First-principles data

Task: estimate the r²SCAN result for BaFe2F8 (C2).
Answer: maximum local spin moment 4.105 μ_B

Q: What does LDA give for a (001) slab of RaCrS₂ (about 9 Å thick (on the ordered crystal's own axes))?
A: The electronic DOS in a window of about ±0.2 eV centered on the Fermi energy is 0.225 states/eV per atom, the DOS spin polarization near EF is 26.07 % and the maximum local spin moment is 3.256 μ_B.